formula; symmetry; method; result
rubidium nickel iron fluoride (RbNiFeF₆); P312; r²SCAN+U; "zz component of the Rb electric-field-gradient tensor in its principal axis system -5.09 ×10²¹ V/m²; EFG asymmetry parameter η at the Rb site 0.00; magnitude of the Rb quadrupole coupling constant 16.4 MHz; highest nuclear quadrupole resonance frequency of rubidium 8.21 MHz; zz component of the Ni electric-field-gradient tensor in its principal axis system 0.73 ×10²¹ V/m²; EFG asymmetry parameter η at the Ni site 0.00"
Ru₂MnAl intermetallic; P4/mmm; r2SCAN; "zz component of the Ru electric-field-gradient tensor in its principal axis system 1.66 ×10²¹ V/m²; EFG asymmetry parameter η at the Ru site 0.09; magnitude of the Ru quadrupole coupling constant 18.5 MHz; highest nuclear quadrupole resonance frequency of ruthenium 5.53 MHz; zz component of the Mn electric-field-gradient tensor in its principal axis system 1.02 ×10²¹ V/m²; EFG asymmetry parameter η at the Mn site 0.17"
CaAg8Zn2; C2/m; r2SCAN; "zz component of the Ca electric-field-gradient tensor in its principal axis system 0.41 ×10²¹ V/m²; EFG asymmetry parameter η at the Ca site 0.06; magnitude of the Ca quadrupole coupling constant 0.405 MHz; highest nuclear quadrupole resonance frequency of calcium 0.087 MHz; zz component of the Zn electric-field-gradient tensor in its principal axis system -1.67 ×10²¹ V/m²; EFG asymmetry parameter η at the Zn site 0.33"
YHfCo2Zn; Imm2; r2SCAN; "zz component of the Y electric-field-gradient tensor in its principal axis system 1.72 ×10²¹ V/m²; EFG asymmetry parameter η at the Y site 0.57; zz component of the Hf electric-field-gradient tensor in its principal axis system -11.5 ×10²¹ V/m²; EFG asymmetry parameter η at the Hf site 0.91; magnitude of the Hf quadrupole coupling constant 934 MHz; highest nuclear quadrupole resonance frequency of hafnium 182 MHz"
La₃Ag₃In intermetallic; C2/m; r2SCAN; "zz component of the In electric-field-gradient tensor in its principal axis system 8.33 ×10²¹ V/m²; EFG asymmetry parameter η at the In site 0.13; magnitude of the In quadrupole coupling constant 155 MHz; highest nuclear quadrupole resonance frequency of indium 25.9 MHz"
YAsSe; P4/nmm; r2SCAN; "zz component of the Y electric-field-gradient tensor in its principal axis system 2.54 ×10²¹ V/m²; EFG asymmetry parameter η at the Y site 0.00; zz component of the As electric-field-gradient tensor in its principal axis system -34.1 ×10²¹ V/m²; EFG asymmetry parameter η at the As site 0.00; magnitude of the As quadrupole coupling constant 256 MHz; highest nuclear quadrupole resonance frequency of arsenic 128 MHz"
lithium thallium cobalt oxide (Li₂TlCoO₄); I4̄2m; r²SCAN+U; "zz component of the Li electric-field-gradient tensor in its principal axis system 0.137 ×10²¹ V/m²; EFG asymmetry parameter η at the Li site 0.00; magnitude of the Li quadrupole coupling constant 0.132 MHz; highest nuclear quadrupole resonance frequency of lithium 0.066 MHz; zz component of the Tl electric-field-gradient tensor in its principal axis system 23.2 ×10²¹ V/m²; EFG asymmetry parameter η at the Tl site 0.00"
La4Mg3Zn; P4/mmm; r2SCAN; "zz component of the Zn electric-field-gradient tensor in its principal axis system -0.22 ×10²¹ V/m²; EFG asymmetry parameter η at the Zn site 0.00; magnitude of the Zn quadrupole coupling constant 0.657 MHz; highest nuclear quadrupole resonance frequency of zinc 0.197 MHz"